Simulation summary

At the r²SCAN level, Ba2CaCuGa2F14 (C2/c, monoclinic) shows a hole mass (along b) of 17 m_e.
According to r²SCAN, Zr5Ni4Al (P4/m, tetragonal) has a permittivity at 633 nm (ε1) of -1.5 and a permittivity at 633 nm (ε2) of 23.
According to r²SCAN, LaPt3Au9 (C2/m, monoclinic) has a mean interband ε2 from 800 to 2500 nm of 35.
According to r²SCAN, BaCu4Ga2 (I4/mcm, tetragonal) has a resistivity times mean free path along worst axis of 17.0 ×10⁻¹⁶ Ω m².
At the r²SCAN level, Rh3InSnSe2 (R-3m, rhombohedral) shows a field gradient Vzz (Sn) of -27.5 ×10²¹ V/m², a field gradient's asymmetry (Sn) of 0.00, a field gradient Vzz (Se) of -10.2 ×10²¹ V/m² and a field gradient's asymmetry (Se) of 0.00.
According to HSE06, La2VN3 (Immm, orthorhombic) has a calculated least direct gap of 0.48 eV.
According to HSE06, Li2AmN2 (P-3m1) has a calculated band gap of 0.00 eV.
According to r²SCAN, ZnPtF6 (P-31c, trigonal) has a cohesive energy with spin-orbit coupling of 3.46 eV/atom.
At the r²SCAN level, Ti6PdSb2 (P-62m, hexagonal) shows an absorption of a small sphere in water (400 to 700 nm) of 14 μm²/μm³ and an absorption of a small sphere in water (700 to 1350 nm) of 4.3 μm²/μm³.
At the r²SCAN level, Ba2PaIrO6 (Fm-3m, cubic) shows a formation energy of -2.87 eV per atom.
At the r²SCAN level, CaSbO2Br (P21/m, monoclinic) shows a volume of 20.3 Å³ per atom.
At the r2SCAN+rVV10 shifted to the HSE06 gap level, BaSrSbI (R3m, rhombohedral) shows a calculated onset above band gap of 0.15 eV, an onset of direct absorption at 10 per μm of 2.30 eV, a direct absorption at 589 nm of 6.1 per μm and an efficiency of an ideal solar cell 0.5 μm thick by direct absorption of 21.7 %.
At the r²SCAN level, SrScF5 (Immm, orthorhombic) shows a nearest neighbours (Sc–F) of 1.98 Å and a nearest neighbours (Sr–F) of 2.36 Å.
According to r2SCAN+rVV10, SrY2Se4 (Cmcm, orthorhombic) has a field gradient Vzz (Sr) of 5.31 ×10²¹ V/m², a field gradient's asymmetry (Sr) of 0.31, a quadrupole coupling size (Sr) of 39.2 MHz, a highest NQR line (Sr) of 6.47 MHz, a field gradient Vzz (Y) of -4.06 ×10²¹ V/m² and a field gradient's asymmetry (Y) of 0.29.
According to r²SCAN, the 121Sb Mössbauer spectrum of Rh4Si3Sb (Pm, monoclinic) has an isomer shift against InSb (Sb) of 1.58 mm/s, a quadrupole coupling (Sb) of 6.49 mm/s, a field gradient Vzz (Sb) of -14.8 ×10²¹ V/m² and a field gradient's asymmetry (Sb) of 0.23.
At the r²SCAN level, Sc3CoRh2 (P4/mmm, tetragonal) shows a width of hyperbolic range of 0.00 eV and a mean interband ε2 from 800 to 2500 nm of 37.